{"formula": "Ca2SSe", "sg": "P4/mmm", "xc": "HSE06+BSE", "refractive index at 589 nm including excitonic effects": 2.474}
{"formula": "Co3CrMo2Pt3Ta3", "sg": "P-1", "xc": "HSE", "remark": "doubtful: it relaxed to a cell whose proportions differ from the given one's by over 8%", "magnetic moment [Bohr magnetons per atom]": 0.61}
{"formula": "Al2InNP2", "sg": "Imm2", "case": "pressurized to 4 GPa", "xc": "PET-OMat-S (machine-learned potential)", "volume [Å³ per atom]": 17.9}
{"formula": "AlBaMg", "sg": "I4/mmm", "case": "uniaxially strained by -2% along [110]", "xc": "PET-OMAD-S (machine-learned potential)", "strain energy per atom [meV per atom]": 1.698, "uniaxial stress σ (positive in tension) [GPa]": -0.880}